Calculated properties

MACE-MPA-0 (machine-learned potential) gives the CuNi (100) surface [Pnma, orthorhombic] (t_film = 3.5 Å) a surface energy σ of 1.8 J/m².
HSE06 gives the BaBe2N2 (101) surface [I4/mcm, tetragonal] (t_film = 9.3 Å) a surface energy σ of 1.0 J/m².
LDA predicts that the AuPt5V4 (110) surface [P4/mmm, tetragonal] (t_film = 7.6 Å) (remark: doubtful: it includes the strain energy of another functional's geometry) has a surface energy σ of 3.1 J/m².
N12-SX gives the Ga2Te5 (101) surface [I4/m, tetragonal] (t_film = 10.3 Å) (remark: doubtful: it includes the strain energy of another functional's geometry) a surface energy σ of 0.2 J/m².
PET-OMat-S (machine-learned potential) gives the CdPbS3Sn (11-20) surface [P3m1, trigonal] (t_film = 4.0 Å) a surface energy σ of 0.1 J/m².
r2SCAN+rVV10 predicts that the AlPd2 (001) surface [Pnma, orthorhombic] (t_film = 11.7 Å) has a surface energy σ of 2.1 J/m².
r2SCAN gives the IrK2O4 (001) surface [C2/m, monoclinic] (t_film = 5.8 Å) a surface energy σ of 0.4 J/m².
PBEsol gives the NaSe2Sm (11-20) surface [R-3m, rhombohedral] (t_film = 4.2 Å) a surface energy σ of 0.6 J/m².
LDA predicts that the FeIrPt6 (100) surface [I4/mmm, tetragonal] (t_film = 9.6 Å) (remark: doubtful: it includes the strain energy of another functional's geometry) has a surface energy σ of 2.9 J/m².
HISS gives the ordered Sr0.8Ca0.2S (100) surface [I4/mmm, tetragonal] (t_film = 6.3 Å) (remark: doubtful: it includes the strain energy of another functional's geometry) a surface energy σ of 1.0 J/m².
PBEsol gives the Fe5Pd4Pt (110) surface [P4/mmm, tetragonal] (t_film = 7.6 Å) a surface energy σ of 2.3 J/m².
r2SCAN+SOC predicts that the (110) surface of MgScRhPt [F-43m] (6.7 Å film) (remark: doubtful: it includes the strain energy of another functional's geometry) has a surface energy σ of 1.6 J/m².
LDA predicts that the (001) surface of TiCoP [Pnma] (13.5 Å film) (remark: doubtful: it includes the strain energy of another functional's geometry) has a surface energy σ of 3.2 J/m².
PBEsol gives the H6Mg2Ru (111) surface [Fm-3m, cubic] (t_film = 7.6 Å) a surface energy σ of 0.6 J/m².
optB88-vdW predicts that the Pt2SrZn4 (100) surface [P42/mnm, tetragonal] (t_film = 11.5 Å) (remark: doubtful: it includes the strain energy of another functional's geometry) has a surface energy σ of 1.6 J/m².
r2SCAN predicts that the AlNaSe2 (001) surface [C2/m, monoclinic] (t_film = 5.6 Å) has a surface energy σ of 0.5 J/m².